DFT results

Crystal & Space group & System & Functional & Formation energy with the Fermi level at midgap [eV] \\
\hline
Ba$_{2}$ScO$_{3}$F & I4mm, #107 & substitutional Cr impurity at the Sc site (CrSc), in the growth that favours it most & r²SCAN with HSE06 band edges & -0.09 \\